When MnFe$_2$Co$_2$ (R-3m) is calculated with r2SCAN, the bulk modulus is 179 GPa.